Simulation summary

- InGaZnO4 in the amorphous phase, O atom (bonded to 1 In, 1 Ga and 1 Zn; 3.69 Å from the defect) at an O vacancy (charge 0; the missing O was bonded to 1 In and 2 Ga; nearest metals Ga at 1.9 Å, In at 2.2 Å, Ga at 3.0 Å, In at 3.0 Å and Zn at 3.5 Å): r2SCAN (remark: not checked against measurements; a learned potential made the glass; includes a lasting rearrangement of the glass; with the core hole its sign may differ) initial-state O 1s binding energy relative to the average for oxygen in the defect-free film -0.15 eV, ΔEB(O 1s, initial state) with respect to the same site in the defect-free cell -0.11 eV
- Nb(NMe2)5 adsorbed on α-cristobalite SiO2(101) with 4.9 single silanols per nm², intact molecule, surface coverage 0.61 nm^-2: HSE06-D3//r2SCAN+rVV10 (remark: the same calculation in r2SCAN+rVV10 missed its lab check) electronic adsorption energy ΔE_ads, exothermic negative -0.96 eV
- C–Pb pair (neutral atoms, isolated), lowest state found, E(AB) − E(A) − E(B): scalar-relativistic CCSD(T) (remark: not checked against measurements; lacks spin-orbit coupling, which matters here) energy relative to the separated atoms at R = 1.4 Å 7.044 eV, energy relative to the separated atoms at R = 1.5 Å 3.065 eV, energy relative to the separated atoms at R = 1.6 Å 0.609 eV, energy relative to the separated atoms at R = 1.8 Å -1.715 eV, energy relative to the separated atoms at R = 2 Å -2.622 eV
- freestanding HfO2 membrane with (011) faces and 8 cation layers, derived from the polar oIII polymorph (Pca2_1), polar axis along c, under +3% biaxial strain, 1 OH⁻ adsorbed on the positive surface and 1 H⁺ on the negative surface per 39 Å² cell: r2SCAN+rVV10 (remark: not checked against measurements) bulk in-plane stress parallel to the 5.38 Å cell axis at the film's strain (negative if compressive) 10.92 GPa, in-plane stress perpendicular to the 5.38 Å cell edge in the bulk crystal at the same strain (tensile positive) 9.84 GPa, absolute off-diagonal in-plane stress σxy of the equally strained bulk crystal (x ∥ 5.38 Å lattice vector) 0.01 GPa, surface stress σs parallel to the 5.38 Å side of the cell (+ tensile, − compressive) -0.26 N/m, diagonal component of the surface stress tensor perpendicular to the 5.38 Å lattice vector (tension taken as positive) 3.52 N/m, magnitude of the shear component of the surface stress along the 5.38 Å axis 0.11 N/m
- AlN [P6_3mc], Al vacancy at the a-type threading edge dislocation, Burgers vector 1/3⟨11-20⟩, line along [0001], glide plane (1-100), core structure: 4 ring, one defect per 10.0 Å of line: HSE06 on r2SCAN geometries (remark: not checked against measurements) equilibrium charge state q at the dislocation core for EF = E_VBM + Eg/2 -1 e, equilibrium charge state q in the bulk for EF = E_VBM + Eg/2 -2 e, +2/+1 charge-state transition energy at the dislocation core, referenced to the bulk valence band edge 1.67 eV, +1/-1 charge-state transition energy at the dislocation core, referenced to the bulk valence band edge 2.05 eV, -1/-2 charge-state transition energy at the dislocation core, referenced to the bulk valence band edge 3.03 eV, -2/-3 charge-state transition energy at the dislocation core, referenced to the bulk valence band edge 3.53 eV
- elementary step SiCl3CH2CHCH2* → CH2CHCH2* + SiCl3* on Ni-terminated δ-phase Ni2Si(100) (b < a < c setting): r2SCAN+rVV10//rev-vdW-DF2 (remark: the same calculation in rev-vdW-DF2 missed its lab check) Ea from the adsorbed reactant 1.67 eV, TS energy vs. gas-phase reactant -0.34 eV
- amorphous oxide with a metal composition of In:Ga:Zn = 1:1:4, O atom (bonded to 2 In and 2 Zn at 1.96 to 2.20 Å), sample 4, generated by quenching, no defect introduced: r2SCAN (remark: such values missed their lab check; a learned potential made the glass; the sign means little, as η is near 1) nuclear quadrupole coupling constant C_Q of ¹⁷O -2.43 MHz, quadrupolar asymmetry parameter ηQ 0.93
- sapphire (Al2O3), C atom occupying an O lattice site, charge state -1, 1 unpaired electron, free-carrier scattering neglected, defect concentration 1 × 10²⁰ cm⁻³: PBEsol (partly with r2SCAN force constants) + T-matrix and Boltzmann transport (remark: the same calculation in r2SCAN missed its lab check on dopants that give free carriers; leaves out scattering by the defect's spin or reorientation) average defect scattering rate of 2 THz phonons from mass contrast alone 0.0017 ns⁻¹, average defect scattering rate of 3 THz phonons from mass contrast alone 0.0083 ns⁻¹, average defect scattering rate of 4 THz phonons from mass contrast alone 0.026 ns⁻¹, average defect scattering rate of 6 THz phonons from mass contrast alone 0.14 ns⁻¹, average defect scattering rate of 8 THz phonons from mass contrast alone 0.30 ns⁻¹, average defect scattering rate of 12 THz phonons from mass contrast alone 6.7 ns⁻¹
- aqueous cleavage of the Si-O bond of SiF2-O in the ring SiF2O(SiH2O)4 (a cluster model of SiO2) by HF with H3O⁺, 3 more waters included explicitly, 1 mol dm⁻³ etchant with its components already associated, proceeds associatively: ωB97M-V/SMD//B3LYP-D4 (remark: this method missed its lab check) electronic energy ΔE of the product complex referenced to the free reactants -40.3 kJ mol⁻¹
- gaseous SnF2Cl, name: chlorodifluorotin: ωB97M-V//ωB97X-D3(BJ) contribution of tin 5s atomic orbitals to the molecular orbital holding the excess electron in the relaxed anion 38 %, contribution of chlorine 3p atomic orbitals to the molecular orbital holding the excess electron in the relaxed anion 22 %, contribution of tin 5p atomic orbitals to the molecular orbital holding the excess electron in the relaxed anion 20 %, contribution of fluorine 2p atomic orbitals to the molecular orbital holding the excess electron in the relaxed anion 17 %, root-mean-square (RMS) radius of the orbital occupied by the extra electron in the geometry-optimized anion 2.0 Å
- NbS [P-6m2], r2SCAN structure: LAK + Boltzmann transport with a constant mean free path (remark: the same calculation in r2SCAN missed its lab check) ordinary RH (B ∥ a, B → 0, 295 K) -0.854 ×10⁻¹⁰ m³/C, ordinary Hall resistivity per unit field ρH/B at 295 K for weak B along c (negative for electron-like conduction) -1.27 ×10⁻¹⁰ m³/C, low-field ordinary Hall constant at 295 K, averaged over field directions (positive if hole-like) -0.992 ×10⁻¹⁰ m³/C
- the reaction RuOF4(g) + 2 N2H4(g) → Ru(s) + NHNH(g) + N2(g) + H2O(g) + 4 HF(g): CCSD(T) with measured sublimation enthalpies ΔH(298 K) of reaction -6.42 eV
- W5Si3 [I4/mcm], off-stoichiometric, +0.2 at.% Si: RPBE + dilute-defect thermodynamics (remark: the same calculation in r2SCAN missed its lab check on diffusion in compounds) effective diffusion activation energy, Si vacancy mechanism, c direction, 300 °C, including vacancy formation and migration 2.22 eV, effective diffusion activation energy, W vacancy mechanism, c direction, 300 °C, including vacancy formation and migration 2.72 eV, apparent activation energy for diffusion parallel to c by the Si interstitial mechanism at 300 °C, formation and migration energies combined 4.58 eV
- F on O's site in amorphous Ga-Zn oxide (Ga:Zn = 1:1), at an O site originally bonded to Ga at 1.79 Å, Zn at 1.90 Å, Zn at 1.95 Å, Fermi level at the conduction band minimum, against ½F2 and ½O2: HSE06 (remark: a learned potential made the glass; not checked against measurements; one site in one model) formation energy in charge state +1 -0.27 eV
- In-doped 4H-SiC (P6₃mc, 1.3×10²¹ cm⁻³, 2.78% of Si sites substituted), r2SCAN cell dimensions of the dopant-free crystal, periodic neutral dopants, h site 4-fold coordinated by C, local point group 3m, spin-orbit effects excluded: r2SCAN (remark: not checked against measurements; another form is close in energy, and other methods may prefer it; its carriers are neither clearly free nor bound) mag. moment/dopant 0.82 μB, atom-resolved magnetic moment M(In) 0.06 μB, magnetic moment on the ligands of In 0.26 μB
- NbSi2 [P6_222], unsupported nanowire of diameter 0.48 nm with its axis along [2-1-10], made, modeled as a periodic Nb2Si4 cell of 6 atoms: RPBE on rescaled r2SCAN geometries (remark: not checked against measurements; partly reconstructed from the ideal cut) E − E_bulk per atom at 0 K 1.248 eV/atom, excess energy normalized by the nominal surface area at 0 K 1.62 J/m²
- OH-terminated a-TiO2 (4.1 groups/nm²) following O–H* + Ru(C5H4C2H5)2(g) → O–Ru(C5H4C2H5)* + C5H5C2H5(g), reaction Ru(EtCp)* + H2 → RuH(EtCp)* + H* (with that H on an atom that held the fragment), supercell area of 1.46 nm²: r2SCAN+rVV10 (remark: not checked against measurements; one patch of a glass that a learned potential made) ETS relative to the separated reactants 0.29 eV, reaction energy to the adsorbed products, relative to the separated reactants -0.68 eV
- gas-phase reaction SiEtCl3 → SiHCl3 + C2H4: ωB97M-V//PBE0-D3(BJ) (remark: not checked against measurements) ΔH‡ (298 K), one step 351.5 kJ mol⁻¹, single-step Gibbs free energy barrier at 298 K and 1 bar 355 kJ mol⁻¹, single-step Gibbs free energy barrier at 500 K and 1 bar 357 kJ mol⁻¹, single-step Gibbs free energy barrier at 700 K and 1 bar 360 kJ mol⁻¹
- a Si dangling bond (backed by two C and one N) with added H near the interface of nitrided SiO2 on 4H-SiC(11-20), 0.7 Å into the 4H-SiC from interface 2: HSE06 (remark: one site in one model; shallow levels aren't counted; a lower structure may be missing) equilibrium defect charge for any Fermi-level position in the band gap of 4H-SiC 0.00 e
- gas-phase reaction YCp2(vinyl) → YCp2 + vinyl: a collision-limit estimate on ωB97M-V//PBE0-D3(BJ) (remark: not checked against measurements) upper-bound log10 k(p→∞) at 200 °C, with k in s⁻¹ -20.0, upper-bound log10 k(p→∞) at 300 °C, with k in s⁻¹ -13.2, upper-bound log10 k(p→∞) at 400 °C, with k in s⁻¹ -8.4
- Ti2N [P4_2/mnm], interstitial C atom, most stable site, C takes a site of N and pushes that atom out, C next to 6 Ti, host N displaced off the lattice sites, C taken from diamond: r2SCAN (remark: not checked against measurements; the lowest interstitial has a host atom off its site, which may take a high barrier to reach; in the undisturbed crystal it would dissolve less, bind to vacancies much more strongly and perhaps move faster) solution energy without ZPE correction -0.58 eV
- niobium-doped R3m InGaZnO4 with a dopant concentration of 1.4×10²¹ cm⁻³ (11.1% of the indium sites), Ga and Zn on separate crystal planes, periodically arranged neutral dopants, cell fixed to the undoped r2SCAN one, site point group m, spin-orbit interaction omitted: HSE06 on r2SCAN geometries (remark: this method missed its lab check; another form is close in energy, and other methods may prefer it) εF − εv 4.203 eV, shift of the absorption edge to higher energy 1.220 eV, electron conductivity effective mass 0.493 m₀, unscreened plasma energy ħω_p 1.95 eV
- O vacancy with 2 neighboring O replaced by 2 N, near the a-HfO2/a-In3GaZn2O8 interface, 0.1 angstroms inside the HfO2 (amorphous) from interface 1: TASK (remark: one site in one model; a metastable level in HSE06; the glass itself may hold the carrier; a nearby site is lower; a lower state of another sort isn't counted; the defect moves or rebonds away from this site; includes a wider rearrangement of the stack; the same calculation in HSE06 missed its lab check) (+2/+1) charge transition level above the VBM of amorphous In3GaZn2O8 0.53 eV
- gaseous NFBr, name: bromofluoronitrogen: binary-encounter-Bethe (BEB) theory on Hartree-Fock orbitals with an ωB97M-V threshold (remark: not checked against measurements) electron-impact ionisation rate coefficient for Maxwellian electrons at kT = 2 eV 9.5e-17 m³/s, electron-impact ionisation rate coefficient for Maxwellian electrons at kT = 3 eV 9.1e-16 m³/s, electron-impact ionisation rate coefficient for Maxwellian electrons at kT = 5 eV 6.6e-15 m³/s, electron-impact ionisation rate coefficient for Maxwellian electrons at kT = 10 eV 3.7e-14 m³/s